First-principles data

compound	case	theory	remark	E_ads of the unreacted molecule (negative = bound) [eV]
α-cristobalite SiO2(101) surface with a single-silanol density of 4.9 nm⁻²	reaction O-SiMe2(NMe2)* + O3 → O-SiMe2(NMeCH2-OOOH)* (oxidant's insertion; following O-H* + SiMe2(NMe2)2 → O-SiMe2(NMe2)* + HNMe2; the grafted Si is bonded to one O of the surface), 1.63 nm² cell	r2SCAN+rVV10	not checked against measurements; the surface has already gained unpaired spins	-0.44
clean Si(111)-2x2, adatom model	reaction PH3(g) → PH2* + H* (dissociative adsorption; PH2 goes to the Si rest atom and H to the Si adatom) at an adatom and the nearest rest atom (bare Si and bare Si), 1.54 nm² cell	r2SCAN+rVV10	not checked against measurements; the path was followed in a higher electronic state; the surface has already gained unpaired spins	-0.61